Calculated properties

binary-encounter-Bethe (BEB) theory on G0W0 levels//ωB97X-D3(BJ) run on gaseous NC4H8, name: the neutral radical of the pyrrolidino ligand (remark: not checked against measurements) finished: peak position of the electron-impact ionization cross section = 75 eV
binary-encounter-Bethe (BEB) theory on G0W0 levels//ωB97X-D3(BJ) run on gaseous AlH2(NHMe), name: dihydrido(methylamido)aluminium (remark: not checked against measurements) finished: peak position of the electron-impact ionization cross section = 66 eV
binary-encounter-Bethe (BEB) theory on G0W0 levels//ωB97X-D3(BJ) run on gaseous Ga(OH), name: hydroxogallium (remark: not checked against measurements) finished: peak position of the electron-impact ionization cross section = 82 eV
binary-encounter-Bethe (BEB) theory on G0W0 levels//ωB97X-D3(BJ) run on gaseous ZnMe(NHMe), name: methyl(methylamido)zinc (remark: not checked against measurements) finished: peak position of the electron-impact ionization cross section = 81 eV
binary-encounter-Bethe (BEB) theory on G0W0 levels//ωB97X-D3(BJ) run on gaseous TeH(NHMe), name: hydrido(methylamido)tellurium (remark: not checked against measurements) finished: peak position of the electron-impact ionization cross section = 62 eV
binary-encounter-Bethe (BEB) theory on G0W0 levels//ωB97X-D3(BJ) run on gaseous GeH3(NCO), name: (isocyanato)germane (remark: not checked against measurements) finished: peak position of the electron-impact ionization cross section = 78 eV
binary-encounter-Bethe (BEB) theory on G0W0 levels//ωB97X-D3(BJ) run on gaseous ZnCl(OSiH3), name: chloro(siloxo)zinc (remark: not checked against measurements) finished: peak position of the electron-impact ionization cross section = 80 eV
binary-encounter-Bethe (BEB) theory on G0W0 levels//ωB97X-D3(BJ) run on gaseous BHF2, name: difluoroborane (remark: not checked against measurements) finished: peak position of the electron-impact ionization cross section = 110 eV
binary-encounter-Bethe (BEB) theory on G0W0 levels//ωB97X-D3(BJ) run on gaseous Ge(SH)4, name: tetrakis(sulfanyl)germane (remark: not checked against measurements) finished: peak position of the electron-impact ionization cross section = 60 eV
binary-encounter-Bethe (BEB) theory on G0W0 levels//ωB97X-D3(BJ) run on gaseous PH2(SiH3), name: (silyl)phosphine (remark: not checked against measurements) finished: peak position of the electron-impact ionization cross section = 58 eV
binary-encounter-Bethe (BEB) theory on Hartree-Fock orbitals with an ωB97M-V threshold run on gaseous SnMe3(NiPr2), name: (diisopropylamido)trimethyltin (remark: not checked against measurements) finished: peak position of the electron-impact ionization cross section = 72 eV
binary-encounter-Bethe (BEB) theory on G0W0 levels//ωB97X-D3(BJ) run on gaseous InHMeCl, name: chlorohydrido(methyl)indium (remark: not checked against measurements) finished: peak position of the electron-impact ionization cross section = 71 eV
binary-encounter-Bethe (BEB) theory on G0W0 levels//ωB97X-D3(BJ) run on gaseous AlF2I, name: difluoroiodoaluminium (remark: not checked against measurements) finished: peak position of the electron-impact ionization cross section = 74 eV
binary-encounter-Bethe (BEB) theory on G0W0 levels//ωB97X-D3(BJ) run on gaseous C6H5I, name: iodobenzene (remark: not checked against measurements) finished: peak position of the electron-impact ionization cross section = 66 eV
binary-encounter-Bethe (BEB) theory on G0W0 levels//ωB97X-D3(BJ) run on gaseous ZnMe(NMe2), name: (dimethylamido)(methyl)zinc (remark: not checked against measurements) finished: peak position of the electron-impact ionization cross section = 79 eV
binary-encounter-Bethe (BEB) theory on G0W0 levels//ωB97X-D3(BJ) run on gaseous SeI3, name: selenium triiodide (remark: not checked against measurements) finished: peak position of the electron-impact ionization cross section = 52 eV